First-principles data

With rev-vdW-DF2//r2SCAN+rVV10, we obtain for the reaction MoO2(acac)* + H2 → MoHO2* + Hacac on amorphous WO3 with 4.1 OH per nm² (a model of tungsten's native oxide), carrying the product of MoO2(acac)2 → MoO2(acac)* + acac* (lateral cell area: 1.46 nm²) (remark: not checked against measurements; one patch of a glass that a learned potential made; the precursor's own reaction is doubtful) an E_TS − E_IS, with the adsorbed state as initial state (IS) of 1.11 eV, a TS energy relative to separated reactants of 1.03 eV and a reaction energy with the products still adsorbed, referenced to the separated reactants of 0.90 eV. Calculations on the reaction AlCl3 → AlCl2* + Cl* at a full inhibitor layer of aniline (bound by aniline → C6H6N* + ½ H2; 5.4 per nm²), less one molecule per cell, on bare copper(111) (lateral cell area: 1.48 nm²) with r2SCAN+rVV10 (remark: not checked against measurements; from a constrained structure, not a true saddle; the top may be a constrained point on the way into the layer) yield a TS energy relative to separated reactants of -0.29 eV and a shift of the transition-state energy by the inhibitor, inhibited less uninhibited surface, each at its best site of 1.15 eV. Calculations on the reaction [C6H5S]* + Hf(NMe2)4 → NMe2* + [C6H5S]Hf(NMe2)3* (Hf(NMe2)4 = tetrakis(dimethylamido)hafnium) at a full inhibitor layer of benzenethiol (bound by PhSH → C6H5S* + ½ H2; 1.9 per nm²) on bare Ru(0001) (1.57 nm² cell, gas at 10 Pa) with transition-state theory on optB88-vdW//r2SCAN+rVV10 (remark: not checked against measurements; from a constrained structure, not a true saddle; with estimated vibrations) yield a log10 k_fwd (k_fwd in s⁻¹, adsorbed reactant) at 250 °C of -4.9. Calculations on Mo(CO)6 adsorbed on a full inhibitor layer of trimethoxy(phenyl)silane (bound by SiPh(OMe)3 + H* → SiC8H11O2* + CH4O; 1.8 per nm²), less one molecule per cell, on OH-terminated amorphous Al2O3 (7.2 OH nm⁻²) (lateral cell area: 1.11 nm²) with transition-state theory on HSE06-D3(BJ)//r2SCAN+rVV10 (remark: not checked against measurements; one patch of a glass that a learned potential made; the slab has a lower form; with estimated vibrations) yield an Arrhenius desorption activation energy of the intact molecule at 250 °C of 0.82 eV, a log10 of the molecular desorption rate constant in s⁻¹ at 150 °C of 7.6, a log10 of the molecular desorption rate constant in s⁻¹ at 250 °C of 9.5 and a log10 of the molecular desorption rate constant in s⁻¹ at 350 °C of 10.8. With optB88-vdW//r2SCAN+rVV10, we obtain for the reaction [C6H9]* + RuO4 → [C6H9]O2RuO2* at a full inhibitor layer of 1-hexyne (bound by BuCCH → C6H9* + ½ H2; 5.6 per nm²), less one molecule per cell, on clean TiN(100) surface (lateral cell area: 1.78 nm²) (remark: not checked against measurements; an unconfirmed saddle; its electronic state is in doubt; other bonds change too) a TS energy relative to separated reactants of -4.03 eV. With optB88-vdW//r2SCAN+rVV10, we obtain for the reaction Hf(NEtMe)4 → Hf(NEtMe)3* + NEtMe* (Hf(NEtMe)4 = tetrakis(ethylmethylamido)hafnium) on clean NiAl(110) surface (lateral cell area: 0.92 nm²) (remark: r2SCAN+rVV10 missed its lab check on barriers; crowded by its periodic images) an E_TS − E_IS, with the adsorbed state as initial state (IS) of 0.62 eV and a TS energy relative to separated reactants of -1.65 eV. Calculations on the reaction N-H* + Ru(EtCp)2 → N-Ru(EtCp)* + EtCpH (Ru(EtCp)2 = bis(ethylcyclopentadienyl)ruthenium) on amorphous Si3N4 with 4.3 F and 4.3 NH per nm² (1.16 nm² cell, gas at 10 Pa) with transition-state theory on HSE06-D3(BJ)//r2SCAN+rVV10 (remark: r2SCAN+rVV10 missed its lab check on sticking probabilities; its edge-sharing tetrahedra may be unusually reactive; one patch of a glass that a learned potential made; the slab has a lower form) yield a decadic logarithm of the reverse reaction rate constant, k in s⁻¹, at 250 °C of 5.3. Calculations on the reaction O-[C3H9Si]* + CoCp(CO)2 → O-Co(CO)2* + [C3H9Si]C5H5 (CoCp(CO)2 = dicarbonyl(cyclopentadienyl)cobalt) at a full inhibitor layer of (dimethylamino)trimethylsilane (bound by SiMe3(NMe2) + H* → SiC3H9* + C2H7N; 2.8 per nm²), less one molecule per cell, on OH-terminated amorphous SiO2 (4.1 OH nm⁻²) (1.45 nm² supercell, gas pressure 10 Pa) with transition-state theory on r2SCAN+rVV10 (remark: not checked against measurements; from a constrained structure, not a true saddle; one patch of a glass that a learned potential made; the slab has a lower form; with estimated vibrations) yield a log10 of the pre-exponential factor for the reaction from the adsorbed state in s⁻¹ at 250 °C of 12.8 and a log10 k_fwd (k_fwd in s⁻¹, adsorbed reactant) at 250 °C of -25.6. With transition-state theory on ωB97M-V//r2SCAN+rVV10, we obtain for Hf(NO3)4 adsorbed on a full inhibitor layer of acetic acid (bound by AcOH + OH* → C2H3O2* + H2O; 6.7 per nm²) on amorphous HfO2 with 6.7 OH per nm² (1.19 nm² cell, gas at 10 Pa) (remark: not checked against measurements; one patch of a glass that a learned potential made; with estimated vibrations) a log10(θ) at adsorption-desorption equilibrium for the intact molecule, 250 °C, reactions ignored of -0.1. With transition-state theory on HSE06-D3(BJ)//r2SCAN+rVV10, we obtain for the reaction O-H* + Ru(EtCp)2 → O-Ru(EtCp)* + EtCpH (Ru(EtCp)2 = bis(ethylcyclopentadienyl)ruthenium) at a full inhibitor layer of pyridine (bound by pyridine → C5H4N* + H*; 2.0 per nm²), less one molecule per cell, on amorphous MoO3 with 4.1 OH per nm² (a model of molybdenum's native oxide) (1.46 nm² cell, gas at 10 Pa) (remark: not checked against measurements; a structure isn't fully relaxed; from a constrained structure, not a true saddle; one patch of a glass that a learned potential made; with estimated vibrations) a log10 of net reaction events per site per second at 150 °C, disregarding competing reactions of -12.7, a log10 of net reaction events per site per second at 250 °C, disregarding competing reactions of -9.4 and a log10 of net reaction events per site per second at 350 °C, disregarding competing reactions of -7.3. Calculations on the reaction O-H* + MoF6 → O-MoF5* + HF on GaN(0001) with 0.75 ML OH + 0.25 ML H2O on the surface Ga atoms (1.05 nm² supercell, gas pressure 10 Pa) with transition-state theory on HSE06-D3(BJ)//r2SCAN+rVV10 (remark: r2SCAN+rVV10 missed its lab check on sticking probabilities; a higher saddle may lie on the way; includes a surface proton's move; the polar slab has an unscreened field; the slab has a lower form) yield an Arrhenius activation energy of the surface reaction starting from the adsorbed state at 250 °C of 0.49 eV and a log10 k_fwd (k_fwd in s⁻¹, adsorbed reactant) at 250 °C of 9.1. Calculations on the reaction Mo(cht)(CO)2* + H2 → Mo(cht)(CO)(H2)* + CO on Cu2O(100) with 5.6 bridging OH per nm² (a model of copper's native oxide), carrying the product of Mo(cht)(CO)3 → Mo(cht)(CO)2* + CO (lateral cell area: 1.43 nm²) with rev-vdW-DF2//r2SCAN+rVV10 (remark: not checked against measurements) yield a reaction energy with the products still adsorbed, referenced to the separated reactants of 1.10 eV, a reaction energy from the separated reactants to the separated products of 1.49 eV and an energy required to desorb the gaseous product of 0.39 eV. With transition-state theory on optB88-vdW//r2SCAN+rVV10, we obtain for the reaction Ru(tmm)(CO)3 → Ru(tmm)(CO)2* + CO* (Ru(tmm)(CO)3 = tricarbonyl(trimethylenemethane)ruthenium) at a full inhibitor layer of (dimethylamino)trimethylsilane (bound by SiMe3(NMe2) → SiC3H9* + C2H6N*; 1.2 per nm²), less one molecule per cell, on W(110), with half a layer of O in threefold hollows (2×1) (1.70 nm² cell, gas at 10 Pa) (remark: not checked against measurements; from a constrained structure, not a true saddle; other bonds change too; the top may be a constrained point on the way into the layer; with estimated vibrations) a log10 k_fwd (k_fwd in s⁻¹, adsorbed reactant) at 250 °C of 5.6, a decadic logarithm of the reverse reaction rate constant, k in s⁻¹, at 250 °C of 11.3 and a base-10 logarithm of the per-site forward rate in s⁻¹ at 250 °C, assuming no reverse reaction of -0.5. Calculations on the reaction Si-H* + RuO4 → Si-(RuO4·H)* on silicon (100)-(2×1) surface in which every dimer carries one OH group and one hydrogen atom (OH always on the same side of the row) (lateral cell area: 1.18 nm²) with rev-vdW-DF2//r2SCAN+rVV10 (remark: not checked against measurements; a structure isn't fully relaxed; its electronic state is in doubt; other bonds change too) yield a reaction energy with the products still adsorbed, referenced to the separated reactants of -2.81 eV. Calculations on the reaction Ru(EtCp)* + H2 → RuH* + EtCpH on amorphous Ta2O5 with 4.7 OH per nm², carrying the product of O-H* + Ru(EtCp)(NC4H4) → O-Ru(EtCp)* + pyrrole (1.27 nm² cell) with ωB97M-V//r2SCAN+rVV10 (remark: not checked against measurements; one patch of a glass that a learned potential made; the slab has a lower form) yield a reaction energy with the products still adsorbed, referenced to the separated reactants of 0.34 eV, a reaction energy from the separated reactants to the separated products of 2.25 eV and an energy required to desorb the gaseous product of 1.92 eV. With HSE06-D3(BJ)//r2SCAN+rVV10, we obtain for tetrakis(dimethylamido)hafnium adsorbed on a full inhibitor layer of aniline (bound by aniline + OH* → C6H6N* + H2O; 3.3 per nm²), less one molecule per cell, on hydroxylated hexagonal La2O3(0001), with 10.0 OH per nm² (1.20 nm² cell) (remark: not checked against measurements; the slab has a lower form; the surface has many forms, and lower ones may exist) an adsorption energy of the intact molecule, negative when bound of -1.03 eV. With transition-state theory on r2SCAN+rVV10, we obtain for the reaction 2 SiC4H11O3* → Si2C4H13O6* + C4H9* at a full inhibitor layer of butyltrihydroxysilane (bound by Si(nBu)(OH)3 → SiC4H11O3* + ½ H2; 5.2 per nm²) on bare Mo(110) (1.54 nm² cell) (remark: this method missed its lab check on layers' densities and losses; from a constrained structure, not a true saddle; with estimated vibrations) an E_a(forward, 250 °C) in the Arrhenius rate law of 2.63 eV, a common logarithm of the preexponential factor (in s⁻¹) of the forward rate constant at 250 °C of 13.5, a log10[k₊ (s⁻¹)] for the forward reaction at 250 °C of -11.9 and a base-10 logarithm of the per-site forward rate in s⁻¹ at 250 °C, assuming no reverse reaction of -11.9. Calculations on the reaction O-[C3H9Si]* + MoCl5 → O-MoCl4* + [C3H9Si]Cl at a full inhibitor layer of (dimethylamino)trimethylsilane (bound by SiMe3(NMe2) + H* → SiC3H9* + C2H7N; 3.3 per nm²), less one molecule per cell, on Si0.5Ge0.5(100), with OH on each dimer's Si and H on its Ge, on alternate sides of the row (1.22 nm² cell) with r2SCAN+rVV10 (remark: not checked against measurements; an electron may have moved between the precursor and the surface; one random arrangement of the alloy) yield a TS energy relative to separated reactants of 1.24 eV and an E_TS − E_IS, with the adsorbed state as initial state (IS) of 2.37 eV. With transition-state theory on optB88-vdW//r2SCAN+rVV10, we obtain for dicarbonyl(cyclopentadienyl)cobalt adsorbed on a full inhibitor layer of aniline (bound by aniline → C6H6N* + ½ H2; 2.0 per nm²) on bare Co(0001) (1.47 nm² cell, gas at 10 Pa) (remark: not checked against measurements; the inhibitors move aside, over an unknown barrier; with estimated vibrations) a log10(θ) at adsorption-desorption equilibrium for the intact molecule, 250 °C, reactions ignored of -5.0. Calculations on the reaction Ru(dmbd)(CO)2* + H2 → RuH(CO)2(dmbd·H)* on hydroxylated monoclinic ZrO2(-111), with 4.5 bridging OH per nm², carrying the product of Ru(dmbd)(CO)3 → Ru(dmbd)(CO)2* + CO (1.33 nm² supercell, gas pressure 10 Pa) with transition-state theory on r2SCAN+rVV10 (remark: not checked against measurements; an unconfirmed saddle; with estimated vibrations) yield a log10 of the pre-exponential factor for the reaction from the adsorbed state in s⁻¹ at 250 °C of 12.8 and a log10 k_fwd (k_fwd in s⁻¹, adsorbed reactant) at 250 °C of 0.0. With transition-state theory on r2SCAN+rVV10, we obtain for the reaction Hf(NMe2)4 → C8H23HfN4* + H* (by C-H scission; Hf(NMe2)4 = tetrakis(dimethylamido)hafnium) at a full inhibitor layer of 3-hexyne (bound by hexyne → C6H9* + H*; 2.6 per nm²) on bare C54-TiSi2(001) (1.57 nm² cell, gas at 10 Pa) (remark: not checked against measurements; the slab has a lower form; with estimated vibrations) a log10 k_fwd (k_fwd in s⁻¹, adsorbed reactant) at 250 °C of -7.5 and a log10 of the probability of reaction per gas-surface collision at 250 °C of -21.2. Calculations on the reaction O-H* + HfCl4 → O-HfCl3* + HCl at a full inhibitor layer of trimethoxy(propyl)silane (bound by Si(nPr)(OMe)3 + H* → SiC5H13O2* + CH4O; 2.0 per nm²) on OH-terminated amorphous TiO2 (4.1 OH nm⁻²) (1.46 nm² supercell, gas pressure 10 Pa) with transition-state theory on optB88-vdW//r2SCAN+rVV10 (remark: not checked against measurements; from a constrained structure, not a true saddle; one patch of a glass that a learned potential made; the rate leaves out the wait in a deeper state, so may be far too fast; the top may be a constrained point on the way into the layer; with estimated vibrations) yield a log10 of the probability of reaction per gas-surface collision at 250 °C of -0.1. With r2SCAN+rVV10, we obtain for the reaction Ru(tmm)(CO)3 → C7H5O3Ru* + H* (by C-H scission, and then H2O leaves to the gas; Ru(tmm)(CO)3 = tricarbonyl(trimethylenemethane)ruthenium) at a full inhibitor layer of 3-hexyne (bound by hexyne + H* → C6H11*; 2.8 per nm²) on model of the native oxide film on cobalt, wurtzite CoO(0001) with bridging OH at a surface density of 5.7 nm⁻² (lateral cell area: 1.40 nm²) (remark: not checked against measurements) a reaction energy with the products still adsorbed, referenced to the separated reactants of 2.12 eV and a reaction energy from the separated reactants to the separated products of 3.44 eV. With transition-state theory on r2SCAN+rVV10, we obtain for the reaction Ru(EtCp)(dmpd) → C14H19Ru* + H* (by C-H scission, on the surface's metal atoms; Ru(EtCp)(dmpd) = (2,4-dimethylpentadienyl)(ethylcyclopentadienyl)ruthenium) on bare c-TaN(100) (distorted) (1.54 nm² supercell, gas pressure 10 Pa) (remark: this method missed its lab check on sticking probabilities; a higher saddle may lie on the way; a structure isn't fully relaxed; crowded by its periodic images; its electronic state is in doubt; other bonds change too; the adsorbed molecule has a nearly broken bond; the ideal slab's distortion is peculiar to this cell) an Arrhenius activation energy of the surface reaction starting from the adsorbed state at 250 °C of 1.55 eV, a log10 of the pre-exponential factor for the reaction from the adsorbed state in s⁻¹ at 250 °C of 14.6 and a log10 k_fwd (k_fwd in s⁻¹, adsorbed reactant) at 250 °C of -0.3. With transition-state theory on optB88-vdW//r2SCAN+rVV10 (no better than guessing on published processes), we obtain for the initial uptake of MoOCl4 with no inhibitor on bare Mo(110) versus α-cristobalite SiO2(101) with 4.9 NH2 per nm² (precursor pressure at the surface 10 Pa) (remark: r2SCAN+rVV10 missed its lab check on sticking probabilities; first steps on ideal surfaces, not a film's selectivity; the slab has a lower form; this approach missed its lab check on selectivity; uptake on Mo(110) may be too high) a log10 of the uptake rate on Mo(110) over that on aminated cristobalite (250 °C) of 0.9, a log10 of the uptake rate on Mo(110) over that on aminated cristobalite (400 °C) of 1.8 and a log10 of the uptake rate on Mo(110) over that on aminated cristobalite (550 °C) of 2.4.